First-principles data

crystal; space group; case; functional; remark; result
VMoRu; P4/nmm; (001) face, 9.2 Å film; r2SCAN+SOC; -; DOS within ~0.2 eV of EF 0.725 states/eV per atom
NpAl4; C2/c; Ni substituting for Al (12-fold site), 1 in 24; BEEF-vdW; not the ground state; "DOS within ~0.4 eV of EF 1.153 states/eV per atom; spin polarization ratio near the Fermi energy 59.69 %; maximum local spin moment 3.717 μ_B"
ordered Sr0.8Ca0.2Te; I4/mmm; (110) face, 9.8 Å film; DFT (LDA); -; calculated band-gap energy 2.11 eV
tetragonal hafnium oxide; -; Ir substituting for Hf (IrHf), 1 in 8; SCAN; -; calculated ε(lowest unoccupied) − ε(highest occupied) 1.178 eV